First-principles data

We ran MACE-MPA-0 (machine-learned potential) on Hf₅Zn₃ in P4/mmm ((001) biaxial strain, ε = -2%) and found that its mean atomic volume is 19.2 A^3/atom.

When RbGeCl₃ in R3̄ is calculated with PET-OMat-S (machine-learned potential), the formation energy is -1.48 eV atom⁻¹.

We ran PBE0-1/3 on Ba2ZrS2Te2 in I4/mmm (+3% uniaxial strain along [001]) and found that its calculated bandgap energy is 1.74 eV.

We ran r²SCAN on TaFe2B4 in Immm and found that its calculated bandgap energy is 0.00 eV.

When Hf₃TaSe₈ in R3̄m is calculated with r2SCAN+D3(BJ), the reflectivity at 589 nm is 39.26 %, the refractive index n (λ = 589 nm) is 3.189, the Im(ñ) at 589 nm is 1.858, the refractive index n (λ = 193 nm) is 2.213 and the Im(ñ) at 193 nm is 1.993.

When TaV₂C₂ in R3̄m is calculated with optPBE-vdW, the formation energy is -0.57 eV atom⁻¹.

When Li2GaMnSe4 in P2/m (spins alternating (100) planes) is calculated with GGA-PBEsol, the mass per unit volume is 5.108 g/cm3 and the mean nearest-neighbour (NN) spacing is 2.580 angstrom.

We ran GGA-PBEsol on CuGaSiSe₄ in Aem2 and found that its configurational energy (I4̄ ordering taken as zero) is 37.78 meV/atom.

When Nb2Co4AlGa in P4/mmm (P4/mmm order with 100% unlike pairs) is calculated with r²SCAN, the mean atomic volume is 13.0 A^3/atom.

When Co₇Ni₂Cu in P3m1 (under 12 GPa pressure) is calculated with GGA-PBEsol, the net spin moment is 1.19 Bohr magnetons per atom.

We ran GGA-PBEsol on Ba₃ZrTi₂O₉ in P3̄m1 (remark: doubtful) and found that its directionally averaged hole effective mass (harmonic mean) is 1.180 m₀.

When C₁₀H₆N₂O₄ in P1̄ (under 4.5 GPa pressure) is calculated with r2SCAN+D3(BJ), the calculated Eg (direct) is 1.940 eV.

We ran HSE on CaRh₂S₆ in P3̄1m and found that its formation energy is -0.60 eV atom⁻¹.

When Li₅RuO₄ in C2/m is calculated with DFT-LDA (remark: doubtful: the gap is so narrow that the bands may be crossed or inverted), the calculated bandgap energy is 0.06 eV.

When Tl₅AgO₂Te in P4/mmm is calculated with TPSS, the formation energy is -0.26 eV atom⁻¹.

When SrTa₂O₆ in P4/mmm is calculated with HSE, the bulk modulus B0 is 222 GPa.

When Sr₂SH₂ in I4/mmm is calculated with GGA-PBEsol, the mean atomic volume is 18.3 A^3/atom.

We ran GGA-PBEsol on Mo₃Mn₅ in P4/mmm and found that its mean atomic volume is 12.5 A^3/atom.

When Tl₂BiO₅ in C2/c (-1.5% [100] uniaxial strain) is calculated with r²SCAN, the longest center-to-vertex distance in the O coordination polyhedron is 2.552 angstrom and the average strain perpendicular to the loading direction is 0.642 %.

When Cu2Bi2SnO4SeS in Cmcm is calculated with GGA-PBEsol, the DOS within ~0.4 eV of EF is 0.169 states/eV per atom.

When Ca₂Ga₂O₅ in Ima2 is calculated with r²SCAN, the mean atomic volume is 12.2 A^3/atom.

We ran WC on WGaP in C2 ((001) biaxial strain, ε = +1.5%) and found that its calculated bandgap energy is 0.00 eV.

We ran rev-vdW-DF2 on KHCl₂ in I4/mcm and found that its calculated Eg (direct) is 5.499 eV.

We ran PET-OMat-S (machine-learned potential) on Ir₂Pt₅Ge₃Si₅ in R3m and found that its mean atomic volume is 17.5 A^3/atom.